G0W0 from r2SCAN predicts that BaBeBF₇ (space group P2₁, monoclinic) has a computed difference between the direct and fundamental G0W0 band gaps without excitonic effects of 0.03 eV.

G0W0 from r2SCAN gives Nb₂ThCaO₈ (space group C2, monoclinic) a computed difference between the direct and fundamental G0W0 band gaps without excitonic effects of 0.16 eV.

G0W0 from r2SCAN predicts that ilmenite-type sodium niobate has a computed difference between the direct and fundamental G0W0 band gaps without excitonic effects of 0.00 eV.

G0W0 from r2SCAN gives Ba₃SiB₄F₂₂ (space group P1, triclinic) a computed difference between the direct and fundamental G0W0 band gaps without excitonic effects of 0.00 eV.

G0W0 from r2SCAN gives WLa₂SrO₇ (space group P2₁/c, monoclinic) a computed difference between the direct and fundamental G0W0 band gaps without excitonic effects of 0.04 eV.

G0W0 from r2SCAN predicts that NbHfMgLiO₆ (space group R3, rhombohedral) has a computed difference between the direct and fundamental G0W0 band gaps without excitonic effects of 0.11 eV.

G0W0 from r2SCAN predicts that Na2NbSbO6 (space group R3) has a computed difference between the direct and fundamental G0W0 band gaps without excitonic effects of 0.03 eV.

G0W0 from r2SCAN predicts that cubic perovskite cesium magnesium fluoride has a computed difference between the direct and fundamental G0W0 band gaps without excitonic effects of 0.00 eV.

G0W0 from r2SCAN predicts that GaInS₃ (space group P6₁, hexagonal) has a computed difference between the direct and fundamental G0W0 band gaps without excitonic effects of 0.02 eV.

G0W0 from r2SCAN predicts that TlKBr₄ (space group I4₁/a, tetragonal) has a computed difference between the direct and fundamental G0W0 band gaps without excitonic effects of 0.00 eV.

G0W0 from r2SCAN predicts that Ge₃SiO₈ (space group P3₂21, trigonal) has a computed difference between the direct and fundamental G0W0 band gaps without excitonic effects of 0.06 eV.

G0W0 from r2SCAN predicts that arsenic(III) oxide (space group Cc, monoclinic) has a computed difference between the direct and fundamental G0W0 band gaps without excitonic effects of 0.12 eV.

G0W0 from r2SCAN predicts that Rb₄NaGeO₃N₂H₃ (space group P1̄, triclinic) has a computed difference between the direct and fundamental G0W0 band gaps without excitonic effects of 0.00 eV.

G0W0 from r2SCAN predicts that Al₅In₄Be₄LiSi₆N₂₀ (space group Pc, monoclinic) has a computed difference between the direct and fundamental G0W0 band gaps without excitonic effects of 0.19 eV.

G0W0 from r2SCAN predicts that LiSi3BO8 (space group P1) has a computed difference between the direct and fundamental G0W0 band gaps without excitonic effects of 0.05 eV.